Simulation summary

B3LYP-D4/C-PCM with no outer waters gives [Fe(C₅H₁₁NO₂S)(OH)(H₂O)₄]2+ in water (octahedral, sextet, ligand bound by 1 carboxyl O, protonated at amine N; ligand, in any protonation state: L-methioninate) a length of the O–H bond to the most positive H atom of 0.972 angstrom, a zero-point energy (ZPE) of 734.5 kJ mol⁻¹ and a coordination number of iron of 6.
B3LYP-D4/C-PCM with no outer waters predicts that [Ba(C₆H₆O₇)(H₂O)₈](aq) (distorted bicapped square antiprismatic, singlet, ligand bound by 1 alcohol OH and 1 carboxyl O, protonated at carboxyl O and coordinated alcohol O; ligand, in any protonation state: citrate) has a length of the O–H bond to the most positive H atom of 0.977 angstrom, a zero-point energy (ZPE) of 836.4 kJ mol⁻¹ and a coordination number of barium of 10.0.
B3LYP-D4/C-PCM with no outer waters predicts that the [Cu(C₄H₄O₅)(H₂O)₃]⁻ anion in water (roughly seesaw, singlet, ligand bound by 1 carboxyl O, protonated at alcohol O; ligand, in any protonation state: L-malate) has a length of the O–H bond to the most positive H atom of 0.972 angstrom, a zero-point energy (ZPE) of 416.4 kJ mol⁻¹ and a coordination number of copper of 4.
B3LYP-D4/C-PCM with no outer waters predicts that [Sn(NO₃)(OH)(H₂O)](aq) (roughly pyramidal, with the ion at the apex, singlet, ligand bound by 2 O; ligand, in any protonation state: nitrate) has a length of the O–H bond to the most positive H atom of 0.973 angstrom, a zero-point energy (ZPE) of 135.4 kJ mol⁻¹ and a coordination number of tin of 4.
B3LYP-D4/C-PCM with no outer waters predicts that aqueous [Ca(NH2OH)(OH)(H2O)6]⁺ (dodecahedral, singlet, ligand bound by 1 amine N, protonated at O on N; ligand, in any protonation state: hydroxylamine) has a length of the O–H bond to the most positive H atom of 0.969 angstrom, a zero-point energy (ZPE) of 512.2 kJ mol⁻¹ and a coordination number of calcium of 8.